crystal  space group  system  method  theoretical largest gap near E$_{F}$ [eV]  theoretical gap between the highest occupied and lowest unoccupied levels [eV]
Tl$_{2}$HgSiSe$_{4}$  I-42m  neutral vacancy on the Si sublattice ($\mathrm{V_{Si}}$), 32-atom host supercell  hybrid DFT (HSE06)  1.221  1.221